{"compound": "α-cristobalite SiO2", "space_group": "P41212", "method": "BKS (force field)", "E − E(P6422) [meV atom⁻¹]": 45.38}